Computed values

Th$_2$PON in #156; HSE06; calculated bandgap energy: 1.99 eV
AcSn$_2$ in #63; PBE; calculated bandgap energy: 0.00 eV
ThPtSb in P63mc; r2SCAN; calculated bandgap energy: 0.00 eV
MgTiRhGa in F-43m; HSE06; calculated bandgap energy: 1.15 eV